First-principles data

Formula	Symmetry	System	Method	Remark	Total magnetic moment per atom [μB per atom]
Mn5Au7	C2/m	-	DFT (PBEsol)	-	1.67
BaEu4Y4	#139	-	r2SCAN meta-GGA	-	3.61
PrRbS2	#166	-	PBEsol+U+SOC	-	0.48
CoPdPt2	#123	-	DFT (PBEsol)	-	0.73
Fe2Pd3Ni3	Pmmm	-1% biaxial strain in the (001) plane	DFT (PBEsol)	-	1.15
ClFeO4W	#59	spins parallel	LDA+U	-	0.71
KTe6U2	#71	-	PBEsol+SOC	-	0.33
rutile O2V	#136	-2.25% uniaxial strain along [110]	HSE06 hybrid DFT	-	0.33
F3KMn	#140	-3% uniaxial strain along [001]	DFT (PBEsol)	not the ground state	1.00
RuCo5	Cmmm	-	DFT (PBEsol)	-	0.97
Fe2PbSi	P4/mmm	-	vdW-DF2	-	0.88
CrCuO2	#194	-1.5% biaxial strain in the (0001) plane	PBEsol+SOC	-	0.75
Te2V	#187	on the lattice of MoTe2	HSEsol	-	0.33
Rh4NiCu5	P3m1	-	HISS	-	0.46
Ga2Pu	#191	+1.5% biaxial strain in the (11-20) plane	DFT (PBEsol)	-	1.86
Al2AuCo2FeTi2	#115	-1.5% biaxial strain in the (001) plane	DFT (PBEsol)	-	0.00
Li2CrBr4	C2/m	+0.8% biaxial strain in the (010) plane	r2SCAN meta-GGA	-	0.00
Mn6S4SeTe	#8	on the lattice of Cd6S4SeTe	BEEF-vdW	-	2.50
As2FeV	#26	spins 90° spiral	DFT (PBEsol)	-	0.00
TlAgMnSnCl6	R3	-	MS2	-	0.50
Ti3VCrN5	R3m	+2% biaxial strain in the (0001) plane	WC	-	0.20
NdS3	Cmcm	at 0.5 GPa	rev-vdW-DF2	-	0.72
SrB2MnO6	R-3	spins up-up-down	WC	-	0.10
BiGa2FeO6	R3	on the lattice of BiIn2FeO6	r2SCANh	-	0.50
Ba2Fe13O22	#64	-	DFT (PBEsol)	-	0.70
Ge2Mn	#139	-	HISS	-	1.28
Mn3Cr5Fe3Si5	R3m	+3% biaxial strain in the (0001) plane, other dimensions held	DFT (PBEsol)	doubtful	0.03
CoIn4Ni7	#187	-	DFT (PBEsol)	-	0.06
Ag2F6U	#189	-	r2SCAN meta-GGA	-	0.22
GdMnPb2Ru	#119	-	DFT (PBEsol)	-	0.76
L12 Pd3V	-	-	rSCAN	doubtful: the cells may be in different spin or electronic states, so their differences needn't come from the stated change	0.35
Hf2IrMn3	#166	spins 120° order	AM05	-	0.00